Computed values

Calculations on Cu2LaCaSi4 (#38) with r2SCAN meta-GGA yield an average volume per atom of 18 Å^3/atom. With HSE06 hybrid DFT, we obtain for Pb3Ta3C4Ge2 (#25) an average DOS within approximately ±0.4 eV of the Fermi level of 0.369 states/eV per atom. Calculations on Al2YIn2N5 (#119) with r2SCAN meta-GGA yield a ρ of 5.324 g cm⁻³, a nearest-neighbor distance averaged over all atoms of 2.033 angstrom, a cell parameter a of 3.389 angstrom, a unit-cell edge length c of 24.04 angstrom and an average distance from the Y site to its 4 nearest neighbors of 2.225 angstrom. With DFT (PBEsol), we obtain for PtErO2 (#166) a calculated energy gap of 0.0 eV. With DFT (PBEsol), we obtain for Al4B3Sb3As4 (#160) an average volume per atom of 21 Å^3/atom. Calculations on BiLaMg2O6 (#146) (ordering with R3 symmetry, 25% of pairs unlike) with DFT (PBEsol) yield an average volume per atom of 13 Å^3/atom. Calculations on Ni4ZrHf (#164) with MACE-MPA-0 (machine-learned potential) yield a lowest zone-center optical phonon frequency (negative if imaginary) of 71.48 1/cm. Calculations on BaGeAs2O8 (#12) ((001) plane strained biaxially by -1.6%) with PET-OMAD-S+D3(BJ) (machine-learned potential) yield an average volume per atom of 13 Å^3/atom. With HSE06 hybrid DFT, we obtain for PtPd3CoFe5 (#25) (remark: doubtful: it includes the strain energy of another functional's geometry) a ΔEf of -0.3 eV atom⁻¹. With SCAN+rVV10, we obtain for FeV3Nb2 (#166) ((0001) plane strained biaxially by -1.6%) an average DOS within approximately ±0.2 eV of the Fermi level of 0.879 states/eV per atom. With BEEF-vdW, we obtain for Hf3Ti3Ge2Si (P-62m) an average volume per atom of 18 Å^3/atom. Calculations on CoRuMoNb (#216) with DFT (PBEsol) (remark: doubtful) yield a magnetic moment per atom of 0.1 Bohr magnetons per atom. With HSE06 hybrid DFT, we obtain for NaAgTlAlS4 (I-4) a ρ of 4.161 g cm⁻³, a nearest-neighbor distance averaged over all atoms of 2.395 angstrom, a cell parameter a of 5.972 angstrom, a unit-cell edge length c of 10.98 angstrom and an average distance from the Na site to its 4 nearest neighbors of 2.697 angstrom. Calculations on Al2NiCo2IrMn2 (#74) with PBEsol+DMFT yield a largest paramagnetic-state d-shell local moment at long times of 3.421 μB and a largest instantaneous d-shell moment m_inst of 3.606 μB. Calculations on VPb (P213) with BEEF-vdW yield an average DOS within approximately ±0.2 eV of the Fermi level of 0.925 states/eV per atom. With v2-sregTM, we obtain for Fe5Pt4Ni (Pmmm) a magnetic moment per atom of 1.6 Bohr magnetons per atom. Calculations on SnZn2Cu4GeSe8 (#5) (at a pressure of 1.5 GPa) with DFT (PBEsol) yield an average volume per atom of 22 Å^3/atom. Calculations on CdAg3KC6N6 (#149) with DFT (PBEsol) yield a ΔEf of 0.3 eV atom⁻¹. With rev-vdW-DF2, we obtain for diarsenic trisulfide (As2S3) (#11) a direction-averaged hole mass mh (harmonic mean) of 0.472 m0 and a median energy of optical transitions of 2.354 eV. With PET-OMat-S (machine-learned potential), we obtain for AlIn2Se4 (#82) ((001) plane strained biaxially by -1.5%) an E_strain of 1.168 meV/atom and a mean in-plane stress (negative in compression) of -0.417 GPa. With r2SCAN meta-GGA, we obtain for Ga2In2NSb3 (#166) an average volume per atom of 22 Å^3/atom. Calculations on Bi2Ga2Se5 (#164) with HSE06 hybrid DFT (remark: doubtful: it includes the strain energy of another functional's geometry) yield a ΔEf of -0.4 eV atom⁻¹. Calculations on Pb2GeSi (#160) (lattice parameters set to Sn2GeSi values) with DFT (PBEsol) yield a calculated energy gap of 0.0 eV. Calculations on a sheet of SnTe with HSE06@PBE yield an E_vac − E_CBM of 3.2 eV. Calculations on Ru3VNbSi2 (#160) with AM05 yield an average DOS within approximately ±0.2 eV of the Fermi level of 0.127 states/eV per atom. With DFT (PBEsol), we obtain for MnCoZrSi2 (I-4m2) an elastic stiffness coefficient c44 of 101.6 GPa, a Poisson's ratio νH in the Hill approximation of 0.338, a polycrystalline longitudinal elastic wave velocity vl of 6.580 km s⁻¹, a polycrystalline transverse sound velocity of 3.256 km s⁻¹ and a ΘD (elastic) of 456.0 K. With DFT (PBEsol), we obtain for LaYO3 (R-3) (+1.5% biaxial strain in the (11-20) plane) (remark: doubtful) a direction-averaged hole mass mh (harmonic mean) of 1.482 m0. Calculations on Ag6Au (#166) (at a pressure of 7.5 GPa) with OFR2 yield an average DOS within approximately ±0.2 eV of the Fermi level of 0.264 states/eV per atom. With SevenNet-0 (machine-learned potential), we obtain for YZrTiNi9 (R3m) (-1% biaxial strain in the (0001) plane) an E_strain of 2.261 meV/atom and a mean in-plane stress (negative in compression) of -2.745 GPa. Calculations on In2Zr6N (#123) with PET-OMat-S (machine-learned potential) (remark: without LO-TO splitting) yield a highest optical phonon frequency at Γ of 503 1/cm. With N12, we obtain for Cr4CN (#119) an average DOS within approximately ±0.2 eV of the Fermi level of 1.005 states/eV per atom. Calculations on platinum ditelluride (PtTe2) (#205) with DFT-LDA yield a polycrystalline shear modulus in the Voigt-Reuss-Hill approximation of 32.60 GPa, a Young's modulus (Voigt–Reuss–Hill average) of 89.03 GPa, an elastic stiffness coefficient c11 of 151.5 GPa, an elastic stiffness coefficient c12 of 89.77 GPa, an elastic stiffness coefficient c44 of 33.80 GPa and a Poisson's ratio νH in the Hill approximation of 0.365.